DFT results

ordered W0.75Mo0.25N (Pm, no. 6) was studied in r²SCAN, where its volume equals 12 Å³/atom.
Within LDA, KMgCuSe2 (P2/c) (at 2 GPa) is found to have a volume of 22 Å³/atom.
Al2BP3 (P3m1, no. 156) (+3% uniaxial strain along [0001]) was studied in r²SCAN, where its volume equals 18 Å³/atom.
Within r²SCAN, Mg3YCu4 (P4/mmm, no. 123) is found to have a volume of 17 Å³/atom.
BaSr2S3 (Immm, no. 71) was studied in r²SCAN, where its volume equals 29 Å³/atom.
Within Stillinger-Weber (force field), CdZn2SeTe2 (P2) (remark: doubtful: it relaxed to a cell whose proportions differ from the given one's by over 8%) is found to have a volume of 26 Å³/atom.
CuZrSn (P63mc, no. 186) was studied in PBEsol, where its volume equals 18 Å³/atom.
Within rev-vdW-DF2, AgHg2InSe4 (I-42m, no. 121) (-3% biaxial strain in the (001) plane) is found to have a volume of 29 Å³/atom.